DFT results

| Compound | Case | Method | IAO charge on W [e] | Mean q$_{IAO}$ per Cl ligand [e] | IAO charge per coordinated H2O (avg.) [e] | Mean IAO partial charge on the OH ligands [e] | Most positive H atomic charge (IAO) [e] | Spin population on W |
|---|---|---|---|---|---|---|---|---|
| [WCl$_2$(OH)$_2$(H$_2$O)$_2$] species in an aqueous medium | octahedral, triplet | ωB97M-V/SMD//B3LYP-D4 with no outer waters | 1.56 | -0.58 | 0.20 | -0.40 | 0.447 | 1.84 |